Calculated properties

We ran TASK on the N_Si defect near the SiO2/4H-SiC(11-20) interface after nitridation of the SiO2 (interface 1, 2.3 Å inside the 4H-SiC) (remark: one site in one model; includes a wider rearrangement of the stack; the same calculation in HSE06 missed its lab check) and found that its transition level above valence band of 4H-SiC (+1/0) is 1.55 eV.